## CdK2SiS3Te [Cm, no. 8], on the lattice of Ag2CdSiS3Te
PBEsol results
remark: without LO-TO splitting
maximum zone-center phonon frequency (no LO-TO splitting): 585 cm-1